DD-PBE0 on HSE06 geometries predicts that Zn_Si in Si (charge 0, spin 1, about C3v symmetry, nucleus: Si with 1 Zn at 2.34 Å and 3 Si at 2.34 Å, 2.34 Å from the atom with the most spin) (remark: the ground state is unsure; sensitive to the k-mesh; rough, as it's sensitive to the k-mesh; the isotropic part lacks core polarization) has a ²⁹Si Fermi contact term of 8.38 MHz and a ²⁹Si dipolar hyperfine coupling T (A∥ = a_iso + 2T) of 0.71 MHz.